- Cu2Ag3Al4 (Fmm2): WC (remark: doubtful: it includes the strain energy of another functional's geometry) alloy formation enthalpy from the I4/mmm parent compounds Cu5Al4 and Ag5Al4 39.46 meV per atom
- Cu3Ag2Al4 (Imm2): BEEF-vdW (remark: doubtful: it includes the strain energy of another functional's geometry) alloy formation enthalpy from the I4/mmm parent compounds Cu5Al4 and Ag5Al4 48.28 meV per atom
- CuAg4Al4 (I4/mmm): BEEF-vdW (remark: doubtful: it includes the strain energy of another functional's geometry) alloy formation enthalpy from the I4/mmm parent compounds Cu5Al4 and Ag5Al4 38.00 meV per atom